According to r2SCAN meta-GGA, ScZr2CN2 [P-3m1] has a magnetic moment per atom of 0.00 μB/atom.